1. orthorhombic Ba₃Mg₄Sn₄ [Immm]: DFT (r2SCAN) V_zz at the Mg nucleus 0.47 ×10²¹ V/m², EFG asymmetry parameter η at the Mg site 0.86, absolute value of eQV_zz/h at the magnesium nucleus 2.24 MHz, highest nuclear quadrupole resonance frequency of magnesium 0.606 MHz
2. monoclinic RbVBP₂O₈(OH) [P2₁/c]: r²SCAN+U V_zz at the B nucleus -0.27 ×10²¹ V/m², EFG asymmetry parameter η at the B site 0.44, absolute value of eQV_zz/h at the boron nucleus 0.267 MHz, highest nuclear quadrupole resonance frequency of boron 0.138 MHz
3. tetragonal KRh₂SbAs [I4mm]: DFT (r2SCAN) V_zz at the Sb nucleus -11.9 ×10²¹ V/m², EFG asymmetry parameter η at the Sb site 0.00, absolute value of eQV_zz/h at the antimony nucleus 156 MHz, highest nuclear quadrupole resonance frequency of antimony 46.8 MHz, V_zz at the As nucleus -4.18 ×10²¹ V/m², EFG asymmetry parameter η at the As site 0.00
4. monoclinic KNa₃WO₅ [C2/m]: DFT (r2SCAN) V_zz at the K nucleus -1.25 ×10²¹ V/m², EFG asymmetry parameter η at the K site 0.94, absolute value of eQV_zz/h at the potassium nucleus 1.82 MHz, highest nuclear quadrupole resonance frequency of potassium 1.03 MHz, V_zz at the W nucleus -35.7 ×10²¹ V/m², EFG asymmetry parameter η at the W site 0.09
5. hexagonal La₃Pd₂CuAl₃ [P6̄2m]: DFT (r2SCAN) V_zz at the La nucleus 11.1 ×10²¹ V/m², EFG asymmetry parameter η at the La site 0.88, absolute value of eQV_zz/h at the lanthanum nucleus 55.2 MHz, highest nuclear quadrupole resonance frequency of lanthanum 10.9 MHz, V_zz at the Pd nucleus 15.9 ×10²¹ V/m², EFG asymmetry parameter η at the Pd site 0.00
6. monoclinic AgMnAs₂O₇ [C2]: r²SCAN+U V_zz at the As nucleus 12.0 ×10²¹ V/m², EFG asymmetry parameter η at the As site 0.72, absolute value of eQV_zz/h at the arsenic nucleus 90.0 MHz, highest nuclear quadrupole resonance frequency of arsenic 48.8 MHz
7. tetragonal Sc₂GaAlC [P4/mmm]: DFT (r2SCAN) V_zz at the C nucleus 1.64 ×10²¹ V/m², EFG asymmetry parameter η at the C site 0.00
8. orthorhombic CuSnAs₂ [Pmn2₁]: DFT (r2SCAN) V_zz at the Cu nucleus 1.10 ×10²¹ V/m², EFG asymmetry parameter η at the Cu site 0.80, absolute value of eQV_zz/h at the copper nucleus 5.83 MHz, highest nuclear quadrupole resonance frequency of copper 3.21 MHz, V_zz at the Sn nucleus -7.73 ×10²¹ V/m², EFG asymmetry parameter η at the Sn site 0.26